First-principles data

the tetragonal (P42/nmc) phase of Hf0.5Zr0.5O2 with cation-site V on 6.25% of cation sites and anion-site N on 3.12% of anion sites (no applied stress, one SQS realization with cell contents Hf15Zr15V2O62N2) was studied in DFT-LDA (remark: the same calculation in r2SCAN+rVV10 missed its lab check; the cell is held, and may deform if free), where its average clamped static dielectric constant equals 51.8, its smallest principal component of the clamped static dielectric tensor equals 20.8, its middle principal static relative permittivity at fixed strain equals 52.0 and its largest principal static relative permittivity ε^S equals 82.6.
ZrO2 with the monoclinic P21/c structure, Sr acceptors on 3.12% of the cation sublattice, O-site vacancies (1.56%) providing charge compensation (film constrained in plane to the (001) net of the polar phase, biaxially strained by 0%, own lowest-energy orientation, alloy modeled by one Zr31SrO63 SQS) was studied in r2SCAN meta-GGA (remark: not checked against measurements), where its average clamped static dielectric constant equals 20.4, its static κ normal to the film at fixed strain, long axis out-of-plane, 2-fold axis in-plane equals 17.1, its mean high-frequency relative permittivity equals 4.82, its smallest principal component of the clamped static dielectric tensor equals 16.8, its middle principal static relative permittivity at fixed strain equals 22.0 and its largest principal static relative permittivity ε^S equals 22.3.
tetragonal (P42/nmc) ZrO2 with Al on 6.25% of the cation sites and Ta on 6.25% of the cation sites (clamped to the polar phase's (001) plane at +2% biaxial strain, in its own lowest orientation, one quasi-random Zr28Al2Ta2O64 cell) was studied in DFT-LDA (remark: the same calculation in r2SCAN+rVV10 missed its lab check; the tetragonal cell is distorted, and is tetragonal only on average), where its average clamped static dielectric constant equals 29.5, its out-of-plane static permittivity at fixed strain, fourfold axis in plane equals 33.6, its smallest principal component of the clamped static dielectric tensor equals 18.8, its middle principal static relative permittivity at fixed strain equals 33.6 and its largest principal static relative permittivity ε^S equals 36.0.
Within DFT-LDA, monoclinic (P21/c) Hf0.5Zr0.5O2 with Sc on 12.5% of the cation sites and compensating vacancies on 3.12% of the O sites (clamped to the polar phase's (111) plane at +2% biaxial strain, in its own lowest orientation, one quasi-random Hf14Zr14Sc4O62 cell) (remark: not checked against measurements) is found to have an average clamped static dielectric constant of 19.2, a clamped static out-of-plane κ for a long axis about 55° and a 2-fold axis about 55° to the film normal, the normal lying in the obtuse angle of 20.1, a mean high-frequency relative permittivity of 5.21, a smallest principal component of the clamped static dielectric tensor of 17.0, a middle principal static relative permittivity at fixed strain of 20.2 and a largest principal static relative permittivity ε^S of 20.4.
TiO2:Al (rutile, 2 Al_Ti + 1 V_O in 16 f.u.) (most stable configuration found, pseudomorphic (110) film on IrO2, Cm symmetry, parent rutile axes a ≤ b, monodomain, 0 K, fixed strain) was studied in DFT (PBEsol) (remark: the same calculation in r2SCAN+rVV10 missed its lab check; the rutile cell can't hold a distortion that may lower it; for one orientation of the dopants; the cell is polar, so this may be a frozen ferroelectric's response; undoped rutile TiO2 comes out much too soft), where its isotropic average of the static dielectric tensor equals 63.8, its static ε_r perpendicular to the film surface equals 49.1, its static dielectric constant along a equals 61.7, its static κ along the b axis equals 61.7 and its c-axis static κ equals 67.9.
polar orthorhombic (Pca21) ZrO2 with Y on 12.5% of the cation sites and compensating vacancies on 3.12% of the O sites, with the dopants filling adjacent cation planes in turn, normal to the polar phase's b axis (stress-free, Zr28Y4O62 cell) was studied in r2SCAN+rVV10 (remark: the polar phase is strongly distorted), where its average clamped static dielectric constant equals 27.9, its mean high-frequency relative permittivity equals 4.87, its static dielectric constant along the long a axis at fixed strain equals 22.3, its κ along b (static, fixed strain) equals 27.3 and its ε_33^S (static, polar axis c) equals 34.1.
rutile TiO2 with 1 Mg substituting for Ti and 1 Mg interstitial per 16 formula units (most stable arrangement identified, unstressed, Cm (No. 8), ideal rutile frame with a ≤ b, mechanically clamped monodomain at 0 K) was studied in DFT (PBEsol) (remark: the same calculation in r2SCAN+rVV10 missed its lab check; the rutile cell can't hold a distortion that may lower it; undoped rutile TiO2 comes out much too soft), where its isotropic average of the static dielectric tensor equals 73.8, its static dielectric constant along a equals 66.7, its static κ along the b axis equals 65.2 and its c-axis static κ equals 89.6.
ZrO2, tetragonal, S.G. P42/nmc, cation sites 3.12% Sc and 3.12% Ta (no applied stress, one SQS realization with cell contents Zr30ScTaO64) was studied in DFT-LDA (remark: the same calculation in r2SCAN+rVV10 missed its lab check; functionals disagree widely), where its average clamped static dielectric constant equals 44.2, its smallest principal component of the clamped static dielectric tensor equals 20.7, its middle principal static relative permittivity at fixed strain equals 55.6 and its largest principal static relative permittivity ε^S equals 56.2.
HfO2 with the monoclinic P21/c structure, Pr acceptors on 12.5% of the cation sublattice, O-site vacancies (3.12%) providing charge compensation (no applied stress, one SQS realization with cell contents Hf28Pr4O62) was studied in HSE06 hybrid DFT, where its average clamped static dielectric constant equals 17.7, its smallest principal component of the clamped static dielectric tensor equals 15.5, its middle principal static relative permittivity at fixed strain equals 18.1 and its largest principal static relative permittivity ε^S equals 19.7.
Within DFT-LDA, ZrO2 with the monoclinic P21/c structure, Ba acceptors on 3.12% of the cation sublattice, O-site vacancies (1.56%) providing charge compensation (film constrained in plane to the (111) net of the polar phase, biaxially strained by +2%, own lowest-energy orientation, alloy modeled by one Zr31BaO63 SQS) (remark: not checked against measurements) is found to have an average clamped static dielectric constant of 20.9, a clamped static out-of-plane κ for a long axis about 55° and a 2-fold axis about 55° to the film normal, the normal lying in the obtuse angle of 21.8, a mean high-frequency relative permittivity of 5.44, a smallest principal component of the clamped static dielectric tensor of 18.0, a middle principal static relative permittivity at fixed strain of 22.0 and a largest principal static relative permittivity ε^S of 22.8.
HfO2 with the monoclinic P21/c structure, Pb acceptors on 3.12% of the cation sublattice, O-site vacancies (1.56%) providing charge compensation (no applied stress, one SQS realization with cell contents Hf31PbO63) was studied in r2SCAN+rVV10, where its average clamped static dielectric constant equals 17.9, its smallest principal component of the clamped static dielectric tensor equals 14.9, its middle principal static relative permittivity at fixed strain equals 18.9 and its largest principal static relative permittivity ε^S equals 20.0.
Within DFT (PBEsol), ZrO2 with the monoclinic P21/c structure, Dy acceptors on 18.8% of the cation sublattice, O-site vacancies (4.69%) providing charge compensation (no applied stress, one SQS realization with cell contents Zr26Dy6O61) is found to have an average clamped static dielectric constant of 19.7, a smallest principal component of the clamped static dielectric tensor of 17.4, a middle principal static relative permittivity at fixed strain of 20.2 and a largest principal static relative permittivity ε^S of 21.5.